GGA-PBEsol gives ordered BaCaCdAs0.5P0.5Bi [Cm] (remark: doubtful: the gap is so narrow that the bands may be inverted) a mean electron effective mass of 0.30 electron masses.